DFT results

Within r2SCAN, ZrNi2P2 in I4/mmm is found to have a DOS within ~0.2 eV of EF of 0.332 states/eV per atom.
Within HSE06, TaIr in P4/nmm, no. 129 is found to have a DOS within ~0.2 eV of EF of 0.624 states/eV per atom and a Fermi-surface average of vF of 5.507 10⁵ m/s.